DFT results

* junction between GaAs0.5625P0.375Sb0.0625 and In0.125Al0.6875Ga0.1875P on GaAs(001): HSE06 with spin–orbit coupling CBO (In0.125Al0.6875Ga0.1875P − GaAs0.5625P0.375Sb0.0625) -0.274 eV, VBO (GaAs0.5625P0.375Sb0.0625 − In0.125Al0.6875Ga0.1875P) 0.728 eV, calculated band gap of GaAs0.5625P0.375Sb0.0625 1.47 eV, calculated band gap of In0.125Al0.6875Ga0.1875P 1.93 eV
* junction between In0.75Al0.1875Ga0.0625P and Zn0.3125Cd0.1875Mg0.5S on GaAs(110): HSE06 with spin–orbit coupling (remark: this method failed a lab check: barrier for electrons) CBO (Zn0.3125Cd0.1875Mg0.5S − In0.75Al0.1875Ga0.0625P) 0.0544 eV
* junction between β-(AlxGa1−x)2O3 (x = 0.375) and β-(AlxIn1−x)2O3 (x = 0.75) on β-Ga2O3(−201): a dielectric-dependent hybrid with spin–orbit coupling CBO (β-Al1.5In0.5O3 − β-Al0.75Ga1.25O3) 0.417 eV, calculated band gap of β-Al0.75Ga1.25O3 5.73 eV, calculated band gap of β-Al1.5In0.5O3 6.11 eV
* junction between AlxGa1−xSb (x = 0.3125) and GaSb on GaSb(001): HSE06 with spin–orbit coupling CBO (GaSb − Al0.3125Ga0.6875Sb) -0.255 eV, VBO (Al0.3125Ga0.6875Sb − GaSb) -0.139 eV, calculated band gap of Al0.3125Ga0.6875Sb 0.984 eV, calculated band gap of GaSb 0.589 eV
* junction between Si0.875Ge0.0625Sn0.0625 and Si on Si(001): HSE06 with spin–orbit coupling CBO (Si − Si0.875Ge0.0625Sn0.0625) 0.00223 eV, VBO (Si0.875Ge0.0625Sn0.0625 − Si) 0.299 eV, calculated band gap of Si0.875Ge0.0625Sn0.0625 0.822 eV, calculated band gap of Si 1.12 eV
* junction between GaAs and InP on In0.875Ga0.125P(001): HSE06 with spin–orbit coupling CBO (InP − GaAs) 0.0514 eV, VBO (GaAs − InP) 0.509 eV, calculated band gap of GaAs 0.839 eV, calculated band gap of InP 1.40 eV [observed: the interface of InP with GaAs: conduction band offset = 0.43 eV (in size)]
* junction between AlAs1−xSbx (x = 0.8125) and InAs on GaSb(001): HSE06 with spin–orbit coupling CBO (InAs − AlAs0.1875Sb0.8125) -1.29 eV, VBO (AlAs0.1875Sb0.8125 − InAs) 0.110 eV, calculated band gap of AlAs0.1875Sb0.8125 1.44 eV, calculated band gap of InAs 0.263 eV
* Hg0.6875Cd0.3125S0.5Te0.5/Cd0.125Mg0.875S0.375Te0.625 on Zn0.25Mg0.75Te(001): HSE06 with spin–orbit coupling CBO (Cd0.125Mg0.875S0.375Te0.625 − Hg0.6875Cd0.3125S0.5Te0.5) 1.69 eV, VBO (Hg0.6875Cd0.3125S0.5Te0.5 − Cd0.125Mg0.875S0.375Te0.625) 0.585 eV, calculated band gap of Hg0.6875Cd0.3125S0.5Te0.5 0.226 eV, calculated band gap of Cd0.125Mg0.875S0.375Te0.625 2.51 eV
* junction between β-(AlxGa1−x)2O3 (x = 0.25) and β-AlGaO3 on β-Al0.5Ga1.5O3(001): a dielectric-dependent hybrid with spin–orbit coupling CBO (β-AlGaO3 − β-Al0.5Ga1.5O3) 0.512 eV, calculated band gap of β-Al0.5Ga1.5O3 5.55 eV, calculated band gap of β-AlGaO3 6.19 eV
* junction between ZnxCd1−xSe (x = 0.375) and Hg0.3125Zn0.5625Cd0.125S0.625Se0.1875Te0.1875 on InP(001): HSE06 with spin–orbit coupling CBO (Hg0.3125Zn0.5625Cd0.125S0.625Se0.1875Te0.1875 − Zn0.375Cd0.625Se) -0.163 eV, VBO (Zn0.375Cd0.625Se − Hg0.3125Zn0.5625Cd0.125S0.625Se0.1875Te0.1875) -0.190 eV, calculated band gap of Zn0.375Cd0.625Se 1.62 eV, calculated band gap of Hg0.3125Zn0.5625Cd0.125S0.625Se0.1875Te0.1875 1.27 eV
* β-AlGaO3/β-Ga2O3 on β-AlGaO3(001): a dielectric-dependent hybrid with spin–orbit coupling CBO (β-Ga2O3 − β-AlGaO3) -0.994 eV, calculated band gap of β-AlGaO3 6.35 eV, calculated band gap of β-Ga2O3 5.26 eV
* junction between Ge and Ge1−xSnx (x = 0.03125) on Ge(001): HSE06 with spin–orbit coupling CBO (Ge0.96875Sn0.03125 − Ge) -0.0348 eV, VBO (Ge − Ge0.96875Sn0.03125) -0.0669 eV, calculated band gap of Ge 0.716 eV, calculated band gap of Ge0.96875Sn0.03125 0.614 eV
* junction between MgSe and CdSe on ZnTe(001): HSE06 with spin–orbit coupling CBO (CdSe − MgSe) -1.28 eV, VBO (MgSe − CdSe) -0.728 eV, calculated band gap of MgSe 3.39 eV, calculated band gap of CdSe 1.38 eV
* junction between Ge and Si1−xGex (x = 0.40625) on Si(001): HSE06 with spin–orbit coupling CBO (Si0.59375Ge0.40625 − Ge) -0.257 eV, VBO (Ge − Si0.59375Ge0.40625) 0.633 eV, calculated band gap of Ge 0.455 eV, calculated band gap of Si0.59375Ge0.40625 0.831 eV
* junction between Hg0.3125Zn0.6875S0.3125Se0.6875 and GaAs0.625P0.1875Sb0.1875 on Ge(110): HSE06 with spin–orbit coupling (remark: this method failed a lab check: barrier for electrons) CBO (GaAs0.625P0.1875Sb0.1875 − Hg0.3125Zn0.6875S0.3125Se0.6875) 0.539 eV
* YScO3/CaTiO3 on SrTiO3(001): a dielectric-dependent hybrid with spin–orbit coupling (remark: this method failed a lab check: barrier for electrons) CBO (CaTiO3 − YScO3) -2.86 eV